First-principles data

Calculations on gaseous Mo(NtBu)2Cl2 (name: bis(tert-butylimido)dichloromolybdenum) with ωB97M-V//ωB97X-D3(BJ) yield a change in the cation's energy on relaxing from the neutral's geometry of -0.63 eV and a change in the anion's energy on relaxing from the neutral's geometry of -0.65 eV.
Calculations on gaseous Ru(PhEt)(C4H6) (name: (butadiene)(ethylbenzene)ruthenium) with ωB97M-V//ωB97X-D3(BJ) yield a change in the cation's energy on relaxing from the neutral's geometry of -0.61 eV.